Simulation summary

With PBEsol+D3(BJ), we obtain for a sheet of SnS2 (remark: without LO-TO splitting) a highest Γ-point phonon frequency of 367 cm⁻¹.

Calculations on Ge5S2Se3 (R-3m) with PET-OMat-S (machine-learned potential) (remark: without LO-TO splitting) yield a highest Γ-point phonon frequency of 240 cm⁻¹.

Calculations on CdHgSTe (P3m1) (under biaxial strain of +0.8% in the (0001) plane) with DFT (PBEsol) (remark: without LO-TO splitting) yield a highest Γ-point phonon frequency of 255 cm⁻¹.

Calculations on ordered Ir2Ge0.5Si0.5 (P-6m2) with PET-OMat-S (machine-learned potential) (remark: without LO-TO splitting) yield a highest Γ-point phonon frequency of 309 cm⁻¹.

Calculations on IrRu3 intermetallic (Pm-3m) with DFT (PBEsol) (remark: without LO-TO splitting) yield a highest Γ-point phonon frequency of 166 cm⁻¹.

With DFT (PBE), we obtain for V2N (vanadium nitride) (P-3m1) (remark: without LO-TO splitting) a highest Γ-point phonon frequency of 603 cm⁻¹.

With MACE-MPA-0+D3(BJ) (machine-learned potential), we obtain for In3Ga4As3Sb4 (R3m) (remark: without LO-TO splitting) a highest Γ-point phonon frequency of 242 cm⁻¹.

Calculations on CdHgSeTe (R3m) (under biaxial strain of +3% in the (0001) plane) with DFT (PBE) (remark: without LO-TO splitting) yield a highest Γ-point phonon frequency of 145 cm⁻¹.